First-principles data

Q: What does DFT-r2SCAN give for S at the Σ5(001) twist GB in fcc Cu (solute in place of Cu, solute density per area 1.56 nm⁻²) (remark: the solute changed the boundary's structure)?
A: The nearest-neighbor S-Cu distance (shortest) is 2.31 Å, the Bader charge on the sulfur solute is -0.81 e and the GB expansion along the plane normal, referenced to the clean GB is 0.04 Å.